DFT results

BiInCuAu (space group P3m1, trigonal) by PET-OMat-S (machine-learned potential) → bulk modulus B 70 GPa
W2Ti2C3N (space group Fmm2, orthorhombic) by MACE-MPA-0 (machine-learned potential) → bulk modulus B 331 GPa